First-principles data

Task: estimate the r2SCAN+rVV10 result for C₂₂H₁₈CoN₂O₁₀ [P1̄].
Answer: elastic constant C45 2.0 GPa, elastic constant C46 9.6 GPa and elastic constant C56 1.1 GPa

Q: What does r2SCAN+rVV10 give for C14H16FeN2O6 [P21/c]?
A: The elastic constant C44 is 9.5 GPa, the elastic constant C55 is 13.8 GPa, the elastic constant C66 is 9.6 GPa, the elastic constant C15 is 15.0 GPa, the elastic constant C25 is 4.1 GPa and the elastic constant C35 is 7.9 GPa.

Q: What does r2SCAN meta-GGA give for YAg3P2S8 [C2/c]?
A: The elastic constant C44 is 16.8 GPa, the elastic constant C55 is 15.8 GPa, the elastic constant C66 is 10.2 GPa, the elastic constant C15 is -2.0 GPa, the elastic constant C25 is -4.9 GPa and the elastic constant C35 is 0.6 GPa.

Task: estimate the r2SCAN meta-GGA result for CuY₂Ge₂ [C2/m].
Answer: elastic constant C11 153 GPa, elastic constant C12 64.9 GPa, elastic constant C13 41.0 GPa, elastic constant C22 171 GPa, elastic constant C23 57.3 GPa and elastic constant C33 179 GPa

Q: What does r2SCAN+rVV10 give for PbCs₄O₄ [P2₁/c]?
A: The elastic constant C46 is -1.1 GPa.

Q: What does r2SCAN meta-GGA give for Ca6GeO8 [Fm-3m]?
A: The elastic constant C11 is 222 GPa, the elastic constant C12 is 62.5 GPa and the elastic constant C44 is 72.9 GPa.

Task: estimate the r2SCAN meta-GGA result for Y₆CTe₃S₂ [C2/m].
Answer: elastic constant C44 60.0 GPa, elastic constant C55 60.9 GPa, elastic constant C66 53.5 GPa, elastic constant C15 -18.5 GPa, elastic constant C25 18.3 GPa and elastic constant C35 1.3 GPa

Task: estimate the r2SCAN meta-GGA result for InNi₂Y₄Ge₄ [C2/m].
Answer: elastic constant C11 173 GPa, elastic constant C12 68.8 GPa, elastic constant C13 37.2 GPa, elastic constant C22 175 GPa, elastic constant C23 58.6 GPa and elastic constant C33 178 GPa